{"formula": "TiMoS2Te2", "sg": "P3m1, trigonal", "case": "In at the Ti position (In_Ti), 1/4 substitution", "xc": "r²SCAN", "remark": "doubtful: it includes the strain energy of another functional's geometry", "ΔE_sub [eV]": 3.15}
{"formula": "GaAl2(001) surface", "sg": "C2/c, monoclinic", "case": "11.5 Å thick film", "xc": "LDA", "calculated band gap [eV]": 0.00}